Simulation summary

Task: estimate the PET-OMat-S (machine-learned potential) result for Mg3Cd4 (C2/m).
Answer: shear modulus (Hill average) 12.07 GPa, Young's modulus (Hill average) 32.96 GPa and highest zone-centre vibration of the computed cell 211.9 cm⁻¹

Task: estimate the PBE result for the (0001) facet of geikielite (MgTiO3) (R-3) (9.4-Å-thick slab).
Answer: mean distance to the nearest neighbour 1.862 Å, distance between the film's outermost nuclei 7.965 Å and shortest distance between two atoms 1.754 Å